Computed values

| Formula | Space group | System | Functional | Remark | Result |
|---|---|---|---|---|---|
| tetragonal Zn2La3Sr | P4/mmm, tetragonal | - | HSE06 | - | density of states within about 0.2 eV of the Fermi level 1.003 states/eV per atom |
| monoclinic NaSbO2 | C2/c, monoclinic | - | optB88-vdW | - | hole mass (harmonic mean over directions) 0.955 m_e |
| tetragonal GaZnMg4 | I422, tetragonal | - | PBEsol | without LO-TO splitting | highest zone-center phonon frequency 247 cm⁻¹ |
| cubic ZrSi | Fm-3m, cubic | - | PBEsol | without LO-TO splitting | highest zone-center phonon frequency 362 cm⁻¹ |
| monoclinic AgBO2 | Cc, monoclinic | - | PBEsol | - | formation energy -1.50 eV per atom |
| rhombohedral Pb7Se4Te3 | R3m, rhombohedral | - | r2SCAN | doubtful | mean electron effective mass 0.20 electron masses |
| CeSH | P63/mmc | - | PET-OMat-S (machine-learned potential) | - | lowest optical phonon at the zone centre (negative if imaginary) 93.31 cm⁻¹ |
| tetragonal Sn4MgSeTe4 | I4mm, tetragonal | - | HSE06 | - | calculated band gap 0.19 eV |
| rhombohedral SnCdPb2Se4 | R-3m, rhombohedral | - | PBEsol | - | shear modulus (Hill average) 24.75 GPa; Young's modulus (Hill average) 65.05 GPa; elastic constant C11 88.74 GPa; elastic constant C12 41.22 GPa; elastic constant C13 45.84 GPa; elastic constant C33 81.18 GPa |
| trigonal Cu2SrBaAs2 | P-3m1, trigonal | constrained to the BaSrPt2As2 lattice | r2SCAN | - | calculated band gap 0.00 eV |
| orthorhombic Ru2MoNb3 | Cmmm, orthorhombic | +1.5% (001) biaxial strain | PBEsol | without LO-TO splitting | highest zone-center phonon frequency 240 cm⁻¹ |
| monoclinic In2AlRhMg2 | C2/m, monoclinic | - | r2SCAN | - | mean distance from Al to its 12 nearest neighbours 2.983 Å; mean distance from In to its 12 nearest neighbours 2.994 Å |